Q: What does DFT (r2SCAN) give for Lu1 S1 Sc1 Se1 in R3m?
A: The magnetic moment per atom is 0.00 μB/atom.

Task: estimate the DFT (r2SCAN) result for SrCa3O4 in Pm-3m.
Answer: cell volume per atom 14.7 Å^3/atom

Q: What does r²SCAN+rVV10 give for Ga2 Mg1 Se3 Te1 in P1?
A: The E_f is -0.83 eV atom⁻¹.

Q: What does an optimally tuned hybrid with spin-orbit coupling give for Be4 O7 Pb1 Ti1 in F-43m?
A: The calculated bandgap energy is 4.55 eV.

Q: What does DFT (r2SCAN) give for C2 Ta1 Ti2 Zn1 in P63/mmc?
A: The E_f is -0.73 eV atom⁻¹.

Q: What does DFT (r2SCAN) give for As4 S4 Sc7 Sr1 in Pmmm?
A: The maximum zone-center phonon frequency without the nonanalytic correction is 317 1/cm.

Task: estimate the DFT (r2SCAN) result for TiMo2Au in P42/mmc.
Answer: density ρ 11.33 g/cm^3, E_hull (compound itself excluded from the hull) 249 meV/atom, cohesive energy 4.86 eV atom⁻¹ and DOS(E_F) 0.95 per eV per atom

Q: What does DFT (r2SCAN) give for Cs1 In1 Se1 in Cmcm?
A: The cell volume per atom is 36.7 Å^3/atom.